Simulation summary

The reaction Zr(NH3)2* + 4 F* → Zr vacancy + ZrF4(NH3)2(g) at a top Zr atom (originally bonded to already come out onto the surface, 6.4 Å from its site, and has 6 F) on fluorinated (-111)-oriented slab of monoclinic ZrO2 with 18.0 × 10¹⁴ fluorine atoms per cm² (restructured surface, 1.33 nm² supercell) was studied in rev-vdW-DF2//r²SCAN+rVV10 (remark: not checked against measurements; includes a rearrangement of the surface; the surface has many rebuilt forms, and lower ones may exist; the surface is metastable, as it has a lower form), where its energy change on desorption of the etch product equals 2.87 eV.
Within RPBE//r²SCAN+rVV10, the reaction Hf(NH2)* + 3 F* → Hf vacancy + HfF3(NH2)(g) at a top Hf atom (originally bonded to already come out onto the surface, 6.3 Å from its site, and has 6 F) on fluorinated (-111)-oriented slab of monoclinic HfO2 with 18.3 × 10¹⁴ fluorine atoms per cm² (restructured surface, 1.31 nm² supercell) (remark: not checked against measurements; the surface has many rebuilt forms, and lower ones may exist; the surface is metastable, as it has a lower form) is found to have an energy change on desorption of the etch product of 1.22 eV.
The reaction Ti(hfac)* + 3 F* → Ti vacancy + TiF3(hfac)(g) at a top Ti atom (originally bonded to 4 O and 2 F) on fluorinated anatase TiO2(101), with 10.3 F per nm² (1.16 nm² cell) was studied in rev-vdW-DF2//r²SCAN+rVV10 (remark: not checked against measurements), where its energy change on desorption of the etch product equals 2.80 eV.
Within rev-vdW-DF2//r²SCAN+rVV10, the reaction Al(CH3)2* + F* → Al vacancy + AlF(CH3)2(g) at a top Al atom (originally bonded to 4 F and 2 O) on amorphous AlOF model (restructured surface, 1.39 nm² supercell) (remark: not checked against measurements; a state may be metastable; one site of one small amorphous model) is found to have an energy change on desorption of the etch product of 3.33 eV.
The reaction Ga(N2H4)2* + 3 F* → Ga vacancy + GaF3(N2H4)2(g) at a top Ga atom (originally bonded to 3 F and 2 O) on fluorinated β-Ga2O3(010) with 11.6 F/nm² (1.37 nm² slab cell) was studied in ωB97M-V//r²SCAN+rVV10 (remark: not checked against measurements; a state may be metastable; the surface is metastable, as it has a lower form), where its energy change on desorption of the etch product equals 5.60 eV.
The reaction Ga(Me2amd)* + 2 F* → Ga vacancy + GaF2(Me2amd)(g) (Me2amd = N,N'-dimethylacetamidinate) at a top Ga atom (originally bonded to 5 F) on GaF3(01-12) at its fivefold site (2.01 nm² cell) was studied in RPBE//r²SCAN+rVV10 (remark: not checked against measurements), where its energy change on desorption of the etch product equals 2.07 eV.
The reaction NiH* + Cl* → Ni vacancy + NiHCl(g) at a top Ni atom (originally bonded to 5 Cl) on NiCl2(10-14) (1.44 nm² cell) was studied in ωB97M-V//r²SCAN+rVV10 (remark: not checked against measurements; a state may be metastable), where its energy change on desorption of the etch product equals 3.06 eV.
Within RPBE//r²SCAN+rVV10, the reaction Al(SCH3)* + 2 F* → Al vacancy + AlF2(SCH3)(g) at a top Al atom (originally bonded to 5 F) on α-AlF3(01-12) at its fivefold site (1.92 nm² cell) (remark: not checked against measurements) is found to have an energy change on desorption of the etch product of 2.86 eV.